[LAK on r2SCAN geometries] a-InGaZnO4 at a low density of 4.75 g/cm³, In atom (with a share of the trapped electrons; neighbours O at 2.11, 2.15, 2.20 and 2.24 Å; nearest metal Ga at 2.88 Å; 1.74 Å from the defect) at an O vacancy (charge 0; the missing O was bonded to 2 In and 1 Ga; nearest metals Ga at 1.4 Å, In at 1.7 Å, In at 2.3 Å, Ga at 3.3 Å and Zn at 3.8 Å) (remark: such values missed their lab check, which had only other elements; a learned potential made the glass; the sign means little, as η is near 1): nuclear quadrupole interaction constant C_Q(¹¹⁵In) = 127 MHz, quadrupole asymmetry parameter η = 0.97